DFT results

SiCl4 on the bare In2O3(111) surface, bixbyite structure, coverage 0.56 per nm², intact; r2SCAN+rVV10 (remark: at best metastable, as a reacted form is lower in r2SCAN+rVV10); length of the shortest adsorbate-to-surface Cl-In bond 3.10 Å; largest Δd(Si-Cl) on adsorption 0.016 Å